Calculated properties

[GGA-PBEsol] tetragonal C2 V1 Zr1 (space group P4/mmm), (110)-oriented surface, thickness t = 6.7 Å: calculated VBM–CBM gap = 0.00 eV
[PET-MAD-S 1.6+D3(BJ) (machine-learned potential)] In4Te2SeS (space group Pm): Voigt–Reuss–Hill shear modulus = 15.48 GPa, polycrystalline Young's modulus (Hill) = 39.29 GPa
[GGA-PBE] C54-TiSi2, (001)-oriented surface, thickness t = 6.4 Å: mean nearest-neighbour distance = 2.543 Å, separation of the film's two opposite outermost atomic planes = 4.326 Å, shortest nearest-neighbor distance = 2.521 Å
[revTPSS] rhombohedral ordered ZnS0.5Te0.5 (space group R3m), (11-20)-oriented surface, thickness t = 4.0 Å: conduction band minimum below the vacuum level = 2.86 eV
[PBE0@PBE] tetragonal ordered Mg0.5Cd0.5Se (space group I-42d), (110)-oriented surface, thickness t = 4.2 Å: calculated VBM–CBM gap = 4.03 eV
[GGA-PBE] CoNiGeSi (space group P21/m), (001) surface, 17.6 Å film: density of states N(E) averaged over approximately E_F ± 0.2 eV = 0.535 states/eV per atom
[GGA-PBEsol] orthorhombic Hf1 O8 Ti2 Zr1 (space group Amm2): mean Ti–neighbor distance (4 nearest neighbors) = 1.955 Å
[r²SCAN] rhombohedral Cd2 Mg1 O12 Sn4 Zn1 (space group R3) (remark: doubtful: it includes the strain energy of another functional's geometry): formation enthalpy = -1.84 eV atom⁻¹
[GGA-PBE] monoclinic In2 Ni3 Sb2 (space group Cm), (010)-oriented surface, thickness t = 10.2 Å: mean nearest-neighbour distance = 2.576 Å, separation of the film's two opposite outermost atomic planes = 8.629 Å, shortest nearest-neighbor distance = 2.505 Å
[PBE+D3(BJ)] monoclinic Hf1 S8 Sn1 Zr2 (space group Cm), isolated sheet, 1-layer-thick film: conduction band minimum below the vacuum level = 5.56 eV
[PBE+D3(BJ)] W2MoS6 (space group Cm): formation enthalpy = -0.97 eV atom⁻¹
[GGA-PBEsol] InGa2Al2N5 (space group Cm), neutral Ga vacancy (site 2 of 2), 30-atom cell, from the pure elements: formation enthalpy = 7.46 eV